When Ge on Hf's site near the interface of monoclinic HfO2(001) on amorphous SiO2 (site 0.5 Å inside monoclinic HfO$_{2}$, counted from interface 2, coordinated to 7 O) is calculated with DFT-HSE06 (remark: one site in one model; a metastable level; includes a wider rearrangement of the stack; involves a charge at which the stack's own anions bond to each other; this method missed its lab check), the height of the +2/+1 charge-state transition level above the valence band maximum of monoclinic HfO$_{2}$ is 1.78 eV, the thermodynamic transition level (+2/+1) below the monoclinic HfO$_{2}$ CBM is 3.90 eV, the (+2/+1) charge transition level above the a-SiO$_{2}$ VBM is 2.40 eV and the separation between the amorphous SiO$_{2}$ conduction-band edge and the +2/+1 trap level, E$_{C}$ − E$_{t}$ is 5.08 eV.